[optB86b-vdW] parallel bilayer of GaSe-type AlTe in AbbA AbbA stacking, sites lettered from the bottom, anions in capitals (remark: not checked against measurements; sensitive to the choice of valence shells): energy difference ΔE from the AbbA BccB stacking order = 84.55 meV per unit cell, distance from the top atomic plane of the lower layer to the bottom atomic plane of the upper layer = 4.206 angstrom
[DFT-LDA] bilayer of GaSe-type Ga2SSe (S-Ga-Ga-Se from the bottom) on GaS in AbbA CaaC stacking, sites lettered from the bottom, anions in capitals, strained to a common lattice (remark: not checked against measurements): energy difference ΔE from the AbbA BccB stacking order = 0.34 meV per unit cell, distance from the top atomic plane of the lower layer to the bottom atomic plane of the upper layer = 2.996 angstrom, electrostatic potential jump from the vacuum below to the vacuum above = 231.2 mV, interlayer shear phonon frequency with the layers treated as rigid = 16.6 1/cm, rigid-layer breathing mode frequency = 28.5 1/cm